Within r2SCAN+rVV10, WTlOBr4 (C2/m) (+1.6% (100) biaxial strain) is found to have a frequency of the lowest Γ-point optical mode (negative values denote imaginary frequencies) of -116.7 cm-1. Sc2Pd2LiAu (Amm2) was studied in DFT (r2SCAN), where its frequency of the lowest Γ-point optical mode (negative values denote imaginary frequencies) equals 27.70 cm-1.